PET-OMat-S (machine-learned potential) gives MnPtCu2 (I4/mmm) an elastic constant C44 of 84.37 GPa, a Poisson's ratio (Hill average) of 0.318, a longitudinal speed of sound in a polycrystal of 4.420 km/s, a transverse speed of sound in a polycrystal of 2.283 km/s and an elastic Debye temperature of 320.5 K.